r²SCAN+D3(BJ) run on BiSbSe₃ (space group #160), 2D sheet, 3 ML finished: calculated direct gap Eg,dir = 0.419 eV
r2SCAN meta-GGA run on BNaPt₃ (space group #191), neutral V_B, 30 atoms/cell finished: mean outward NN displacement Δr around the defect = -0.040 Å, maximum host-atom displacement = 0.117 Å